free-standing monolayer PdSe2 (pentagonal) was studied in rev-vdW-DF2 (remark: such values missed their lab check), where its valence band maximum vs. vacuum equals -5.60 eV. Within harmonic transition-state theory on optB88-vdW//rev-vdW-DF2, the formation of AlI* and acac* from Al(acac)I* on the Al/Ni-terminated (110) face of NiAl (acac: acetylacetonate) (remark: the same calculation in rev-vdW-DF2 missed its lab check on barriers) is found to have a log₁₀ of the forward rate constant kf (s⁻¹) at 200 °C of 1.0, a log₁₀ of the forward rate constant kf (s⁻¹) at 300 °C of 3.0, a log₁₀ of the forward rate constant kf (s⁻¹) at 400 °C of 4.4 and a log10 of the reverse reaction rate per site in s⁻¹ at unit coverages and 300 °C of 11.9.